Simulation summary

| Compound | Case | Functional | Remark | Result |
|---|---|---|---|---|
| alpha-gallium nitride | B(Ga), ground-state structure at each charge state q | HSE | a charge isn't stable at this strain; not checked against measurements | formation energy relative to the unstrained crystal at -1.5% hydrostatic volume strain, charge +1, Fermi energy at the valence band edge -126 meV; strain-induced shift in formation energy under -2% in-plane biaxial strain on (001), q = +1, EF = E_VBM -430 meV; strain-induced shift in formation energy under +2% in-plane biaxial strain on (001), q = +1, EF = E_VBM 549 meV; formation energy relative to the unstrained crystal at -1% strain under [100] uniaxial stress, charge +1, Fermi energy at the valence band edge -35 meV |
| 4H-silicon carbide | B(C)-Vac(C) associate, ground-state structure at each charge state q | HSE | not checked against measurements | formation energy relative to the unstrained crystal at -1.5% hydrostatic volume strain, charge -1, Fermi energy at the valence band edge 50 meV; formation energy relative to the unstrained crystal at +1.5% hydrostatic volume strain, charge -1, Fermi energy at the valence band edge -60 meV; strain-induced shift in formation energy under -2% in-plane biaxial strain on (001), q = -1, EF = E_VBM -101 meV; strain-induced shift in formation energy under +2% in-plane biaxial strain on (001), q = -1, EF = E_VBM -256 meV; change in defect formation energy at -1% strain under uniaxial stress along [100] for charge state -1, most favorable orientation, Fermi level at the VBM -205 meV; change in defect formation energy at +1% strain under uniaxial stress along [100] for charge state -1, most favorable orientation, Fermi level at the VBM -140 meV |
| w-aluminum nitride | O(N), ground-state structure at each charge state q | HSE | not checked against measurements | formation energy relative to the unstrained crystal at -1.5% hydrostatic volume strain, charge +1, Fermi energy at the valence band edge -16 meV; formation energy relative to the unstrained crystal at +1.5% hydrostatic volume strain, charge +1, Fermi energy at the valence band edge 15 meV; strain-induced shift in formation energy under -2% in-plane biaxial strain on (001), q = +1, EF = E_VBM -205 meV; strain-induced shift in formation energy under +2% in-plane biaxial strain on (001), q = +1, EF = E_VBM 195 meV; change in defect formation energy at -1% strain under uniaxial stress along [100] for charge state +1, most favorable orientation, Fermi level at the VBM -40 meV; change in defect formation energy at +1% strain under uniaxial stress along [100] for charge state +1, most favorable orientation, Fermi level at the VBM 38 meV |
| ZB gallium arsenide | Cu(Ga), ground-state structure at each charge state q | HSE | - | formation energy relative to the unstrained crystal at -1.5% hydrostatic volume strain, charge -2, Fermi energy at the valence band edge -22 meV; formation energy relative to the unstrained crystal at +1.5% hydrostatic volume strain, charge -2, Fermi energy at the valence band edge 19 meV; change in defect formation energy at -2% biaxial strain in the (001) plane, most favorable orientation, charge state -2, Fermi level at the VBM -208 meV; change in defect formation energy at +2% biaxial strain in the (001) plane, most favorable orientation, charge state -2, Fermi level at the VBM -256 meV; change in defect formation energy at -1% strain under uniaxial stress along [110] for charge state -2, most favorable orientation, Fermi level at the VBM -128 meV; change in defect formation energy at +1% strain under uniaxial stress along [110] for charge state -2, most favorable orientation, Fermi level at the VBM -61 meV |